First-principles data

| Compound | Symmetry | Functional | Result |
|---|---|---|---|
| rubidium selenide (Rb$_{2}$Se$_{2}$) | P$\bar{6}$2m | r²SCAN+rVV10 | average on-site IFC (Rb) 32 N/m; average on-site IFC (Se) 78 N/m |
| Rh-Sn compound RhSn | P2$_{1}$3 | r2SCAN meta-GGA | average on-site IFC (Rh) 124 N/m; average on-site IFC (Sn) 159 N/m |
| CaAgVO4 | Pnma | r2SCAN meta-GGA | average on-site IFC (Ag) 58 N/m; average on-site IFC (Ca) 120 N/m; average on-site IFC (V) 755 N/m; average on-site IFC (O) 219 N/m |
| potassium aluminum fluoride (KAlF$_{4}$) | P2$_{1}$/m | r2SCAN meta-GGA | average on-site IFC (K) 55 N/m; average on-site IFC (Al) 385 N/m; average on-site IFC (F) 148 N/m |